Calculated properties

When Li3NbS2Se2 in Cmm2 (+0.8% biaxial strain in the (100) plane) is calculated with r²SCAN, the electron effective mass is 1.80 electron masses.

We ran HLE16 on Na4BaAs2 in R-3m and found that its electron effective mass is 0.19 electron masses.

We ran r²SCAN on Al4BP5 in I-4m2 and found that its electron effective mass is 0.38 electron masses.

We ran PBEsol on NaLa2TaO6 in P2_1/c (strained +4.5% in shear between [010] and [001]) (remark: doubtful) and found that its electron effective mass is 1.75 electron masses.

We ran LDA on CCl3F3Si in C2/m (external pressure of 2 GPa) and found that its electron effective mass is 1.59 electron masses.

When C22H24S2 in P-1 (external pressure of 1.5 GPa) is calculated with rVV10, the electron effective mass is 4.57 electron masses.

When MgCd4Zn3S8 in P3m1 is calculated with r²SCAN, the electron effective mass is 0.20 electron masses.

We ran r²SCAN on Na2GaH5 in P4/mmm (lattice parameters set to Na2AlH5 values) and found that its electron effective mass is 0.38 electron masses.

When CsAlSe2O8 in P-3m1 (external pressure of 8 GPa) is calculated with r²SCAN, the electron effective mass is 0.52 electron masses.

We ran r²SCAN on BaSi7P10 in P1 ((001) in-plane biaxial strain of -0.8%) and found that its electron effective mass is 0.34 electron masses.

When AgPbSeF in P4/nmm is calculated with PBEsol (remark: doubtful), the electron effective mass is 0.71 electron masses.

We ran r2SCAN+rVV10+SOC on C14H24Ge2 in C2/m (remark: doubtful) and found that its electron effective mass is 2.47 electron masses.

We ran revTPSS on LiAg2Cl3 in Cmcm and found that its electron effective mass is 0.33 electron masses.

When InSbS3 in P3m1 is calculated with r2SCAN+SOC, the electron effective mass is 0.27 electron masses.

When KH2PO3Te in Cm is calculated with r²SCAN, the electron effective mass is 0.68 electron masses.

We ran TPSS on LaInSeTe in R3m and found that its electron effective mass is 0.78 electron masses.